Simulation summary

## gaseous Mg(thd)2, name: bis(2,2,6,6-tetramethyl-3,5-heptanedionato)magnesium
ωB97M-V//ωB97X-D3(BJ) results
remark: not checked against measurements
vertical ionization energy: 8.20 eV
adiabatic ionization energy: 7.69 eV
adiabatic electron affinity: 0.16 eV
anion vertical detachment energy: 0.44 eV